Computed values

## diamond cubic Si (Fd-3m), Au on Si's site next to N on Si's site, charge 0, spin 1, about C3v symmetry, nucleus: Si with 3 Si at 2.34 Å and 1 Au at 2.41 Å, 2.41 Å from the atom with the most spin, mean of 3 alike
HSE results
remark: the ground state is unsure; the isotropic part lacks core polarization
principal ²⁹Si hyperfine value (smallest in size): -34.9 MHz
principal ²⁹Si hyperfine value (middle in size): -35.0 MHz
principal ²⁹Si hyperfine value (largest in size): -81.4 MHz